DFT results

We ran r2SCAN on HSE06 geometries on a pair made of La on the Hf site and Nb on the Hf site in monoclinic hafnium oxide (space group P21/c, no. 14) (charge +1, spin 1/2, about C1 symmetry, nucleus: Nb with 7 O at 1.87 to 2.27 Å, part of the defect, 4.62 Å from the atom with the most spin) (remark: transition-metal guests' couplings missed their lab check; in a test radical the isotropic part was over 25% off the all-electron value) and found that its A_iso(⁹³Nb) is -0.38 MHz and its anisotropic hyperfine constant b of ⁹³Nb (A∥ = a + 2b) is 0.19 MHz.
When a pair made of Nb on the Zr site and Sc on the Zr site in monoclinic zirconia (space group P21/c, no. 14) (charge +1, spin 1/2, about C1 symmetry, nucleus: Nb with 7 O at 1.87 to 2.32 Å, part of the defect, 4.27 Å from the atom with the most spin) is calculated with DD-PBE0 on HSE06 geometries (remark: transition-metal guests' couplings missed their lab check; a lower, rearranged state exists), the A_iso(⁹³Nb) is 0.06 MHz and the anisotropic hyperfine constant b of ⁹³Nb (A∥ = a + 2b) is -0.14 MHz.
We ran HSE06 on Nb on C's site in C (space group Fd-3m) (charge -1, spin 1, about Td symmetry, nucleus: Nb with 12 C at 1.90 to 2.59 Å, part of the defect and with the most spin) (remark: transition-metal guests' couplings missed their lab check; much of the isotropic part may be the PAW potential's error; the PAW potential put a test molecule's isotropic part far off; the orbital term is left out, and may be large) and found that its A_iso(⁹³Nb) is -94.1 MHz.